Computed values

When the aqueous equilibrium [MoO3(OH)]⁻ + C2H4O3 ⇌ [MoO2(C2H2O3)(OH)(H2O)]⁻ (ligand, in any protonation state: glycolate) is calculated with r²SCAN-D4/SMD//B3LYP-D4 with no outer waters (remark: not checked against measurements, and ωB97M-V/SMD's mean absolute error on binding constants is 8.1 log units), the log10 of the equilibrium constant at 25 °C is 3.0.